First-principles data

Task: estimate the r2SCAN result for HfGaAl [Cmmm, #65].
Answer: elastic constant (C44) 76.0 GPa, elastic constant (C55) 96.9 GPa and elastic constant (C66) 72.7 GPa

Q: What does r2SCAN give for BaCuO2 [P4/mmm, #123]?
A: The elastic constant (C11) is 207 GPa, the elastic constant (C12) is 101 GPa, the elastic constant (C13) is 57.4 GPa, the elastic constant (C33) is 179 GPa, the elastic constant (C44) is 55.0 GPa and the elastic constant (C66) is 85.9 GPa.